crystal; symmetry; system; method; remark; ⁸⁹Y isotropic hyperfine coupling constant [MHz]; anisotropic ⁸⁹Y hyperfine parameter b (A∥ = a + 2b) [MHz]
cubic Y2O3; Ia-3; Al on Y's site next to Ge on Y's site, charge 0, spin 1/2, on the Y site with 6 O at a mean 2.28 Å and the Y site with 6 O at a mean 2.28 Å, about C1 symmetry, nucleus: Y with 6 O at 2.25 to 2.37 Å, 3.79 Å from the atom with the most spin; HSE06; "this charge is never the stable one; the isotropic part lacks core polarization"; -7.04; -0.78
corundum (aluminum oxide); -; N–Y complex (N(O)–Y(Al)), charge 0, spin 1/2, about C1 symmetry, nucleus: Y with 5 O at 2.06 to 2.28 Å and 1 N at 2.31 Å, part of the defect, 2.31 Å from the atom with the most spin; r²SCAN on HSE06 geometries; the isotropic part lacks core polarization; -29.9; -7.59
monoclinic ZrO2; P21/c; Mg on Zr's site next to Y on Zr's site, charge 0, spin 1/2, about C1 symmetry, nucleus: Y with 7 O at 2.17 to 2.40 Å, part of the defect, 3.23 Å from the atom with the most spin; r²SCAN on HSE06 geometries; the isotropic part lacks core polarization; -1.08; -0.88
aluminum nitride; -; C–Y complex (C(N)–Y(Al)), charge 0, spin 1/2, about C3v symmetry, nucleus: Y with 4 N at 2.16 to 2.98 Å and 1 C at 2.22 Å, part of the defect, 2.22 Å from the atom with the most spin; PBEsol on HSE06 geometries; the isotropic part lacks core polarization; -115; -12.4
rutile germania; P42/mnm; Y dopant on a Ge site, charge 0, spin 1/2, about Cs symmetry, nucleus: Y with 8 O at 2.05 to 3.02 Å, part of the defect, 2.3 Å from the atom with the most spin; r²SCAN on HSE06 geometries; the isotropic part lacks core polarization; 3.53; 0.18